DFT results

According to harmonic transition-state theory on rev-vdW-DF2, the elementary step CH3CH2I(ad) → C2H5(ad) + I(ad) on acac-modified Mo(110) (ligand density 2.3 nm⁻²) (1.75 nm² cell, acac: acetylacetonate) (remark: this method missed its lab check on clean surfaces' barriers; the layer rearranges into a higher form than its reference, and a lower one may exist; the layer has a lower arrangement that the search missed) has a base-10 logarithm of the per-site reverse rate constant in s⁻¹ at 300 °C and unit coverages of -10.0.